Computed values

formula  symmetry  case  functional  remark  result
Be2Zn2SeS3  C2  -  r²SCAN+D3(BJ)  -  harmonic average of the effective mass of holes over crystal directions 0.437 m₀
trigonal MgBeZn2Te4  P3m1  -  GGA-PBEsol  -  Debye temperature from elastic wave velocities 222.4 K
hexagonal NbW3CN3  P-6m2  -  PET-OMAD-S (machine-learned potential)  without LO-TO splitting  maximum zone-center phonon frequency (no LO-TO splitting) 642 cm⁻¹
Ca3AsBrCl2  P4/mmm  on the lattice of Ca3SbBrCl2  r²SCAN  -  total (electronic + ionic) dielectric constant 15.4
cubic Ni3AuIn8  Pm-3m  -  r²SCAN  -  B0 86 GPa
In7PAs6  R3m  at 2 GPa  HSE  -  theoretical direct band gap 0.676 eV
orthorhombic Cd2MgS2Te  Imm2  -  GGA-PBEsol  -  B0 51 GPa
monoclinic TiRhAg  C2/c  -  GGA-PBEsol  -  volume per atom 15.2 Å³/atom
orthorhombic ordered In0.5Ga0.5P0.5As0.5  Pmm2  under uniaxial strain of -2.4% in the [001] direction  r²SCAN  -  lattice parameter along the a axis 4.097 angstrom; unit-cell edge length b 4.123 angstrom; cell length c 5.677 angstrom; mass density 5.029 g/cc; nearest-neighbor distance averaged over all atoms 2.452 angstrom; shortest center-to-vertex distance in the Ga coordination polyhedron 2.405 angstrom
orthorhombic Zr2TiV3O2  Imm2  -  HSE  -  D(E) averaged from about 0.4 eV below to about 0.4 eV above EF 0.485 states/eV per atom; largest normal-mode wavenumber at the simulation cell's Brillouin-zone center 512.4 cm⁻¹
trigonal Sn5C  P3m1  -  LDA  -  volume per atom 26.8 Å³/atom
tetragonal CsAuS2  P4/mbm  -  BEEF-vdW  -  Hill shear modulus 10.65 GPa; Young's modulus (Voigt–Reuss–Hill average) 27.24 GPa; elastic stiffness c11 27.40 GPa; elastic stiffness c12 12.03 GPa; elastic stiffness c13 7.89 GPa